First-principles data

formula; space group; system; theory; remark; result
reaction Ir(MeCp)(cod)* → Ir(MeCp)* + cod* on Ir(211) precovered with 7.7 O per nm²; -; 1.82 nm² cell, cod: 1,5-cyclooctadiene; harmonic transition-state theory on r²SCAN+rVV10//rev-vdW-DF2; "the same calculation in rev-vdW-DF2 missed its lab check on clean surfaces' barriers; an adsorbed state may be short-lived; DFT didn't follow the whole path; may be too fast, as any rise to the separated fragments isn't counted"; "lg(k_fwd/s⁻¹) at 200 °C 1.0; lg(k_fwd/s⁻¹) at 300 °C 3.2; lg(k_fwd/s⁻¹) at 400 °C 4.7"
amorphous phase of Co35Al65; -; quenched from the melt, started from a ferromagnetic spin configuration; r²SCAN on PBEsol geometries; "this functional tends to overestimate metals' moments; a learned potential made the glass"; "mean magnitude of the local magnetic moments 0.11 μ_B; largest local magnetic moment magnitude 1.18 μ_B"
amorphous oxide of Ga and Zn in the atomic ratio 2:1; -; "13 O atoms (those within 4 Å of the defect) at an O vacancy holding one H (charge +1; as H on metal; the missing O was bonded to 3 Ga; nearest metals Ga at 1.8 Å, Ga at 1.9 Å, Ga at 2.8 Å, Ga at 3.5 Å and Ga at 3.7 Å)"; r2SCAN meta-GGA; "not checked against measurements; a learned potential made the glass; includes a lasting rearrangement of the glass; without the cell's charged background, about 0.2 eV higher per unit of positive charge"; average defect-induced change in the initial-state O 1s binding energy of the same atoms -0.02 eV
Si(100)-(2×1):H with one H bonded to each Si of every dimer; -; "band of the C-C stretch of CH3 bonded to C (mixed with the symmetric N-C stretch of CH2 bonded to C and N; the 2nd highest in wavenumber of 3 such; one mode per cell) at the reacting site after the step Si-H* + Hf(NEt2)4 → Si-Hf(NEt2)3* + HNEt2, cell area 1.2 nm²"; rev-vdW-DF2; "not checked against measurements; the product may have lower forms"; infrared intensity per cell for polarization perpendicular to the surface 0.0 km/mol
amorphous In-Ga-Zn oxide (In:Ga:Zn = 3:2:1); -; "13 O atoms (those within 4 Å of the defect) at an O vacancy holding one H (charge -1; as H on metal; the missing O was bonded to 2 In, 1 Ga and 1 Zn; nearest metals Zn at 1.8 Å, Ga at 2.0 Å, In at 2.2 Å, In at 2.6 Å and In at 3.3 Å)"; r2SCAN meta-GGA; "not checked against measurements; a learned potential made the glass; it may ionize in a larger cell; metals trap two of the electrons, and in HSE06 such forms are almost never as stable as charge +1; includes a lasting rearrangement of the glass; without the cell's charged background, about 0.2 eV higher per unit of positive charge"; average defect-induced change in the initial-state O 1s binding energy of the same atoms 0.04 eV
alpha-Al2O3; R-3c; As_O defect, total magnetic moment 1 μB for q = +2 and 0 μB for q = +1; r²SCAN + one-dimensional multiphonon theory with HSE06 coupling; "one charge is never the lowest (negative U); such values missed their lab check badly, and real capture can be far faster"; direct multiphonon-emission cross section for valence-band hole capture at room temperature, q = +1 1.5e-20 cm²
reactant complex of the gas-phase ligand exchange Ni(acac)2 + AlH(CH3)2 → NiH(acac) + Al(acac)(CH3)2; -; "triplet; acac: acetylacetonate"; ωB97M-V//ωB97X-D3(BJ); "not checked against measurements; a ground state's spin is unsure"; enthalpy minus the summed enthalpies of the isolated reactants, all at 298 K -121.0 kJ/mol
gaseous Mg(EtCp)(NH2); -; name: amido(ethylcyclopentadienyl)magnesium; ωB97M-V without VV10//ωB97X-D3(BJ); -; μ 0.78 D
N3≡Ga• dangling bond near the SiO2/GaN polar-face interfaces; -; 0.7 Å into the GaN from interface 1, the Ga face, (0001), of GaN against SiO2, total charge 0, reaction: among the atoms of Ga-H + H′2, a step that breaks Ga-O, Ga-H and H-H and forms Ga-H and H-H; r²SCAN+rVV10; "one path at one site in one model; the products have a lower arrangement; not checked against measurements"; energy of the final state with respect to the neutral passivated site alone and a free H2 molecule 0.49 eV
entrance-channel complex of the gas-phase TiH3I + SiH4 → TiH4 + SiH3I exchange reaction; -; singlet state; ωB97X-D3(BJ); -; "order of the additional hydrogen-silicon bond between the two reacting species from Mayer analysis 0.28; net charge of the first reactant fragment from Hirshfeld population analysis -0.15 e"
ZrO2 (polar orthorhombic Pca2₁) doped with Nd on 6.25% of the cation sublattice and charge-balanced by vacancies on 1.56% of O sites; -; +2% biaxially strained (111) film, disorder represented by a single Zr30Nd2O63 SQS, concerted polarization flip along the tetragonal pathway; r²SCAN+rVV10; the tetragonal structure is distorted; "average displacement of the anions with respect to the cations 0.467 angstrom; mean effective charge of an anion over its switching displacement -1.96 e"
beta-Ga2O3; C2/m; Al_i defect, q = +3, defect density 1×10²⁰ cm⁻³, without phonon-carrier scattering, orientational average; PBEsol (partly with r²SCAN force constants) + T-matrix and Boltzmann transport; "the same calculation in r2SCAN missed its lab check on dopants that give free carriers; the defect's scattering is probably a little low"; "κ_lat at room temperature with boundary scattering (L = 20 nm) 4.26 W/(m·K); κ_lat at room temperature with boundary scattering (L = 100 nm) 6.18 W/(m·K); κ_lat at room temperature with boundary scattering (L = 1000 nm) 9.12 W/(m·K)"
wurtzite GaN; P63mc; Fe on Ga's site next to In on Ga's site, charge +1, spin 2, about Cs symmetry, nucleus: Ga with 4 N at 1.93 to 1.99 Å, 3.16 Å from the atom with the most spin, mean of 2 alike; PBEsol on HSE06 geometries; the isotropic part lacks core polarization; "⁶⁹Ga isotropic hyperfine coupling 12.1 MHz; axial hyperfine coupling constant b of ⁶⁹Ga (with A∥ = a + 2b) 1.35 MHz"
a-Si3N4 surface at coverages of 4.3 nm⁻² for NH2 and 4.3 nm⁻² for NH; -; etch step (*N)3Si(OH) + H2O(g) + H2O(g) → (*N)2Si(OH)2 + *NH + H2O(g) (H2O breaking the Si-N back bond, with a second H2O as the proton's relay), Si center, neighbors before reaction O (1.65 Å), N (1.73 Å), N (1.78 Å) and N (1.79 Å), scission of the 1.78 Å bond, 1.16 nm² cell; HSE06-D3(BJ)//r²SCAN+rVV10; "not checked against measurements; one patch of a glass that a learned potential made; one site of one small amorphous model; the surface is metastable, as it has a lower form"; "total adsorption energy of the two co-adsorbed reactants (negative for exothermic adsorption) -1.43 eV; reaction energy from separated reactants to separated products at the most favorable site found -1.60 eV"
reaction Ni(iPr-amd)2* → Ni(iPr-amd)* + iPr-amd* on Ni/Si-terminated NiSi(111) precovered with 2.6 Si per nm²; -; 1.54 nm² cell, iPr-amd: N,N'-diisopropylacetamidinate; rev-vdW-DF2; "this method missed its lab check on clean surfaces' barriers; the path may rise further; only an estimate, as no saddle converged"; energy of the activated complex relative to the reactant in the gas phase -1.78 eV
gaseous Ga(allyl); -; name: (allyl)gallium; binary-encounter-Bethe (BEB) theory on Hartree-Fock orbitals with an ωB97M-V threshold; this method missed its lab check; total electron-impact ionization cross section at the peak 11.1 Å²